Calculated properties

We ran r2SCAN+U on Rb₆ZnFeO₅ (Cm) and found that its energy of formation is -1.4 eV per atom.
When Rb₂CePd₃S₆ (Fmmm) is calculated with r2SCAN+rVV10, the electron density of states mass is 11 m_e, the effective density of conduction states at 300 K is 9.8e+20 per cm³, the distance to the next conduction band is 0.00 eV, the hole mass is 3.6 m_e, the hole density of states mass is 6.7 m_e and the effective density of valence states at 300 K is 4.3e+20 per cm³.
When MnHCl₃ (P1̄) is calculated with HSE06, the theoretical least direct gap is 4.72 eV.
We ran r²SCAN on MgGe(SO₄)₃ (R3c) and found that its elastic constant (C11) is 112 GPa, its elastic constant (C12) is 31.3 GPa, its elastic constant (C13) is 87.6 GPa, its elastic constant (C33) is 151 GPa, its elastic constant (C44) is 60.6 GPa and its elastic constant (C14) is -16.4 GPa.
We ran r²SCAN on Ca2YTcO6 (P21/c) and found that its mean spins with what they induce (Tc) is 2 μB.
We ran r2SCAN shifted to the HSE06 gap on FrZnH₃ (P2₁/c) and found that its refractive index at long wavelengths is 1.73, its electronic permittivity is 3.01, its refractive index at 589 nm is 1.77, its birefringence at long wavelengths is 0.007, its birefringence at 589 nm is 0.010 and its Abbe number is 26.
We ran r²SCAN on Y2NiC4 (Ibam) and found that its energy of formation is -0.4 eV per atom.
We ran r²SCAN on BaCaZn₂Si₂ (P3̄m1) and found that its interband ε2 (3 eV) is 9.8 and its interband ε2 (5 eV) is 6.9.